DFT results

| compound | symmetry | system | method | result |
|---|---|---|---|---|
| Hf8Zr8C12F9 | R3 | (0001) surface | RPBE | RPBE E_ad(CO) -0.02 eV |
| Cd3Al2F12 | Ia-3d | - | DFT-HSE06 | calculated direct band gap 6.77 eV |
| As₂La₄Se₃ | Immm | - | DFT-r2SCAN | formation energy from the elements -2.06 eV atom⁻¹ |
| Hf₂O₃Se | P4/nmm | - | DFT-HSE06 | calculated direct band gap 2.65 eV |
| BaAuC6 | Pmm2 | - | r2SCAN+rVV10 | net magnetic moment μ 0.00 μB per atom |
| NdNi₂Si₂ | I4/mmm | - | DFT-r2SCAN | B_0 136 GPa |
| defect chalcopyrite In₂Te₄Zn | - | - | r2SCAN+rVV10 | area-weighted mean surface energy from the Wulff construction 0.50 J m-2; percentage area of the main crystallographic form in the equilibrium habit 45 %; flatness of the minimum-surface-energy crystal shape 1; Wulff shape elongation 1.07; sphericity Ψ of the equilibrium particle shape 0.95; formation energy ΔE_f for a 5 nm crystallite -0.340 eV atom⁻¹ |
| Ba₂₀CsO₂₀ | Cmmm | - | r2SCAN+rVV10 | Wulff shape elongation 1.1; flatness of the minimum-surface-energy crystal shape 3.69; percentage area of the main crystallographic form in the equilibrium habit 65 %; area-weighted mean surface energy from the Wulff construction 0.24 J m-2; formation energy ΔE_f for a 5 nm crystallite -2.661 eV atom⁻¹; sphericity Ψ of the equilibrium particle shape 0.66 |
| ordered Ga₀.₅Al₀.₅Sb | P4̄m2 | - | DFT-r2SCAN | B_0 55 GPa |
| InTe₄Th₅ | P2/m | (100) facet | r2SCAN+rVV10 | specific surface energy 1.09 J m-2 |
| Co3Ni2Pd | C2/m | - | DFT-r2SCAN | B_0 210 GPa |
| BiCaO₁₃Si₃Y₃ | P3̄ | (0001) facet | G₀W₀@r2SCAN, with the vacuum from r2SCAN | IP (G0W0) 7.26 eV; E_vac − E_CBM (G_0W_0) 0.92 eV |
| Hf₅N₁₀Y₄ | C2/m | (510) facet | DFT-r2SCAN | WF 2.09 eV |
| Li29Zn2O(CN2)15(NH2) | Cm | - | DFT-r2SCAN | B_0 49 GPa |
| chalcopyrite AlCuS₂ | - | - | r2SCANh | net magnetic moment μ 0.00 μB per atom |
| PtTe₆ | R3̄ | - | r2SCAN+rVV10 | rigidity modulus 21 GPa; tensile modulus 56 GPa |